{"formula": "gaseous isoprene⁺", "case": "doublet, cation of: 2-methyl-1,3-butadiene", "xc": "ωB97X-D3(BJ)", "highest Hirshfeld spin population among the CH2 groups": 0.47, "Hirshfeld group spin population ρ_spin(CH)": 0.03, "Hirshfeld spin population on the C atom not bonded to H": 0.09, "Hirshfeld group spin population ρ_spin(CH3)": 0.02}